When Cu substituting for Ru at the Σ5 (310)[001] symmetric tilt grain boundary in CsCl-type RuAl (1.18 solute atoms per nm²) is calculated with r2SCAN (remark: not checked against measurements; the solute's site lies off the boundary plane; the functionals disagree on the sign), the E<sub>seg</sub> at the most stable site vs. the same site type in bulk RuAl (negative if bound) is 0.04 eV.